According to r²SCAN, Mg3PtGa3Si2 (P-62m, no. 189) has a DOS(E_F) (with SOC) of 0.17 per eV per atom.
According to r²SCAN, La2Ni3Al9 (C2/c) has a La 5d orbital occupancy per atom of 2.8, a DOS-weighted average of E − E_F over occupied La 5d states of -2.87 eV, a La 4f orbital occupancy per atom of 0.2, a DOS-weighted average of E − E_F over occupied La 4f states of -2.27 eV, a Ni 3d orbital occupancy per atom of 8.9 and a DOS-weighted average of E − E_F over occupied Ni 3d states of -2.65 eV.
According to r2SCAN+rVV10, ordered MgTe0.8S0.2 (P3m1, no. 156) has a shear modulus G of 13.4 GPa, a modulus of elasticity in tension of 36.2 GPa, a Poisson's ratio (μ) of 0.35, a mass per unit volume of 3.55 g/cc, a hydrostatic bulk modulus of 40.8 GPa and a universal elastic anisotropy index of 0.13.
According to r2SCAN+rVV10, Fr2TlYI6 (Fm-3m, no. 225) has an E(VB) − E(VB−1) of 0.43 eV.
At the r²SCAN level, LaFeIn (C2/m, no. 12) shows a maximum integrated spin magnetization within an atomic sphere of 2.50 μB.
According to r2SCAN shifted to the HSE06 gap, KTl3Mo2O8 (P-3m1, no. 164) has a n(E ⊥ c) at 589 nm of 2.07 and an index of refraction for c-polarized light (589 nm) of 2.10.
At the r²SCAN level, BaNiP (Cmce, no. 64) shows an electric field gradient (EFG) V_zz at barium nuclei of -4.30 ×10²¹ V/m², a η of the EFG at Ba of 0.77, an absolute value of eQV_zz/h at the barium nucleus of 24.5 MHz, a highest Ba NQR frequency of 13.4 MHz, an electric field gradient (EFG) V_zz at nickel nuclei of -3.61 ×10²¹ V/m² and a η of the EFG at Ni of 0.26.
At the r2SCAN+rVV10 level, C6H8O4Zn (P2/c) shows a mean Bader effective charge Q_B of Zn of 1.39 e, a mean Bader effective charge Q_B of H of 0.03 e, a mean Bader effective charge Q_B of C of 0.56 e and a mean Bader effective charge Q_B of O of -1.26 e.